compound, system, method, remark, result
vacuum-separated Hf0.5Zr0.5O2 (110) slab containing 8 cation layers and constructed from the monoclinic structure (space group P21/c), "Hf planes alternating with Zr planes, H2O coverage: 3 per 38 Å² cell on each face", r²SCAN+rVV10, not checked against measurements; sensitive to the arrangement of H, mean bond length of OH bound to 3 cations (at the face with the lower vacuum level) 2.27 Å; mean Bader charge of OH bound to 3 cations (at the face with the lower vacuum level) -0.69 e; mean bond length of H2O bound to 1 cation (at the face with the lower vacuum level) 2.20 Å; mean Bader charge of H2O bound to 1 cation (at the face with the lower vacuum level) -0.01 e
free-standing (112) slab of tetragonal (P42/nmc) HfO2 with 8 cation layers, "planes indexed using lattice constants 3.6, 3.6, 5.2 Å, after adsorption of 3 H2O on each face of the 36 Å² cell", r²SCAN+rVV10, not checked against measurements; it may have no barrier to the lower form; only metastable, mean bond length of OH bound to 3 cations (at the surface) 2.32 Å; mean Bader charge of OH bound to 3 cations (at the surface) -0.70 e; mean Bader charge of H2O bound to no cations (at the surface) -0.01 e